α-cristobalite SiO2(101) with 4.9 single silanols per nm², reaction O-SiMe(OMe)2* + H2O → O-SiMe(OH)(OMe)* + MeOH (co-reactant's ligand exchange; following O-H* + SiMe(OMe)3 → O-SiMe(OMe)2* + MeOH; the grafted Si is bonded to one O of the surface), 1.63 nm² cell / HSE06-D3(BJ)//r²SCAN+rVV10 / lowest unoccupied eigenvalue of the final-state slab (E_vac = 0, any gas-phase product removed) -1.27 eV